With PBEsol, we obtain for Pr-doped, O-deficient tetragonal ZrO2 (P42/nmc) with Pr on 12.5% of cation sites and compensating vacancies on 3.12% of O sites (zero stress, one Zr28Pr4O62 special quasirandom structure (SQS)) (remark: the same calculation in r2SCAN+rVV10 missed its lab check; the polar phase is strongly distorted) a ΔE relative to the polar Pca2_1 phase of -28.7 meV per formula unit.
With HSE06 on r2SCAN+rVV10 geometries, we obtain for antipolar HfO2 (Pbca) with La at 6.25% of cation sites and 1.56% of O sites left vacant for charge compensation, dopants filling neighbouring cation planes sequentially, planes normal to b of the polar phase (no external stress, supercell composition Hf30La2O63) (remark: not checked against measurements) a ΔE relative to the polar Pca2_1 phase of -12.1 meV per formula unit.
Calculations on centrosymmetric orthorhombic (Pbcn) HfO2 with Mg dopants on 3.12% and W dopants on 3.12% of the metal sites (zero stress, one Hf30MgWO64 special quasirandom structure (SQS)) with r²SCAN (remark: not checked against measurements) yield a ΔE relative to the polar Pca2_1 phase of 3.0 meV per formula unit.
With r²SCAN, we obtain for tetragonal (P42/nmc) ZrO2 with Pr on 6.25% of the cation sites and compensating vacancies on 1.56% of the O sites (stress-free, one quasi-random Zr30Pr2O63 cell) (remark: the same calculation in r2SCAN+rVV10 missed its lab check) a ΔE relative to the polar Pca2_1 phase of 4.2 meV per formula unit.
With PBEsol, we obtain for Hf0.5Zr0.5O2 + 6.25 at.% Ga + 6.25 at.% P (cation basis), orthorhombic Pbca, antipolar (zero stress, one Hf14Zr14Ga2P2O64 special quasirandom structure (SQS)) (remark: not checked against measurements) a ΔE relative to the polar Pca2_1 phase of 28.0 meV per formula unit.
With HSE06 on r2SCAN+rVV10 geometries, we obtain for HfO2 + 6.25 at.% Mg + 6.25 at.% Mo (cation basis), orthorhombic Pbca, antipolar (zero stress, one Hf28Mg2Mo2O64 special quasirandom structure (SQS)) (remark: not checked against measurements) a ΔE relative to the polar Pca2_1 phase of -2.4 meV per formula unit.
Calculations on tetragonal (P42/nmc) ZrO2 co-doped with 6.25 at.% La and 3.12 at.% W (cation basis) (zero stress, one Zr29La2WO64 special quasirandom structure (SQS)) with PBEsol (remark: the same calculation in r2SCAN+rVV10 missed its lab check) yield a ΔE relative to the polar Pca2_1 phase of -7.8 meV per formula unit.
With PBEsol, we obtain for vacancy-compensated Gd-doped Hf0.75Zr0.25O2 in the antipolar Pbca structure, 12.5% Gd on cation sites, 3.12% V_O on O sites (zero stress, one Hf21Zr7Gd4O62 special quasirandom structure (SQS)) (remark: not checked against measurements) a ΔE relative to the polar Pca2_1 phase of -0.5 meV per formula unit.
Calculations on Y/W co-substituted ZrO2 (monoclinic, P21/c) with cation fractions of 6.25% and 3.12%, respectively (zero stress, one Zr29Y2WO64 special quasirandom structure (SQS)) with PBEsol (remark: not checked against measurements) yield a ΔE relative to the polar Pca2_1 phase of -45.1 meV per formula unit.